Computed values

According to ωB97X-D3(BJ), gaseous Sn(CH2tBu)Cl3⁻ (doublet, anion of: trichloro(neopentyl)tin) has a max. bond angle Cl-Sn-Cl of 157 degrees.